Computed values

According to LDA, a (110)-oriented Fe1 Ga1 Mn2 surface in F-43m, #216 (4.0-Å-thick slab) has a net magnetic moment of 2.2 μB/atom.
According to r²SCAN, the (100) surface of Mg3IrCu in Cmcm (6.7 Å film) (remark: doubtful: the cell's symmetry or starting geometry may have kept it from a lower structure) has a mean distance to the nearest neighbour of 2.592 Å, a distance between the film's outermost nuclei of 4.992 Å and a shortest distance between two atoms of 2.474 Å.